InGaAl2N4 in P3m1, no. 156, biaxial ε_∥ = +1%, (11-20) plane by PBEsol -> hole mass (harmonic mean over directions) 0.705 m_e, energy relative to the unstrained cell 2.464 meV/atom, mean in-plane stress, positive in tension 3.543 GPa
Y4PO4I in C2/m, no. 12 by r2SCAN+rVV10 (remark: doubtful) -> hole mass (harmonic mean over directions) 0.431 m_e
Zn6SSe5 in R3, no. 146 by PBEsol -> hole mass (harmonic mean over directions) 0.290 m_e, shear modulus (Hill average) 29.03 GPa, Young's modulus (Hill average) 76.06 GPa, elastic constant C11 107.7 GPa, elastic constant C12 50.94 GPa
CdSnO2 in P4/nmm, no. 129, using the MgSnO2 cell parameters by PBE+D3(BJ) -> hole mass (harmonic mean over directions) 0.465 m_e
CdSn3O4 in P4mm, no. 99 by r²SCAN -> hole mass (harmonic mean over directions) 0.902 m_e
SnGeSiSe6 in P2, +0.8% biaxial strain in the (100) plane by PBEsol (remark: doubtful: the gap is so narrow that the bands may be inverted) -> hole mass (harmonic mean over directions) 0.980 m_e
HgZnS2 in P3m1, at 2 GPa by PBEsol -> hole mass (harmonic mean over directions) 0.190 m_e
Sr2ZrPbO6 in I4/m, no. 87 by PBE (remark: doubtful) -> hole mass (harmonic mean over directions) 1.639 m_e